First-principles data

[DFT (PBEsol)] SrCaPt2Mg in Imm2: lowest zone-center optical phonon frequency (negative if imaginary) = 81.52 cm^-1
[HISS] tetragonal lanthanum iron aluminum oxide La2FeAlO6 in I4/m, #87, (001) in-plane biaxial strain of -1.5% (remark: not the ground state): lowest zone-center optical phonon frequency (negative if imaginary) = -25.82 cm^-1
[r2SCAN meta-GGA] tetragonal magnesium mercury zinc sulfide Mg2HgZnS4 in P-4m2, #115: lowest zone-center optical phonon frequency (negative if imaginary) = 30.88 cm^-1
[rVV10] HfZrSe2Te2 in P-3m1: lowest zone-center optical phonon frequency (negative if imaginary) = 22.08 cm^-1
[DFT (PBEsol)] ZnSi in R-3m: lowest zone-center optical phonon frequency (negative if imaginary) = -74.86 cm^-1
[DFT (PBEsol)] tetragonal CdMg4S4Se in I-4m2, #119, (110) in-plane biaxial strain of -3%: lowest zone-center optical phonon frequency (negative if imaginary) = 48.68 cm^-1, mean high-frequency relative permittivity = 4.658, orientationally averaged refractive index in the long-wavelength limit = 2.158
[DFT (PBEsol)] Ga2AsSb in P3m1, +1.2% uniaxial strain along [11-20]: lowest zone-center optical phonon frequency (negative if imaginary) = 36.22 cm^-1
[Stillinger-Weber (force field)] tetragonal cadmium mercury sulfide CdHgS2 in P-4m2, #115, at 2 GPa: lowest zone-center optical phonon frequency (negative if imaginary) = 60.51 cm^-1
[r2SCAN meta-GGA] tetragonal intermetallic Ti3ReNi2 in P4/mmm, #123, -3% [100] uniaxial strain: lowest zone-center optical phonon frequency (negative if imaginary) = 99.56 cm^-1
[PET-MAD-S 1.6 (machine-learned potential)] K2SrSnTe4 in I-42m: lowest zone-center optical phonon frequency (negative if imaginary) = 45.10 cm^-1
[r2SCAN meta-GGA] orthorhombic mercury zinc sulfide HgZnS2 in Pmn21, #31: lowest zone-center optical phonon frequency (negative if imaginary) = 22.62 cm^-1, mean κ_lat (T = 300 K) = 1.549 W/m-K
[DFT-LDA] cubic iridium aluminum silicide Ir2AlSi in Fm-3m, #225: lowest zone-center optical phonon frequency (negative if imaginary) = 121.9 cm^-1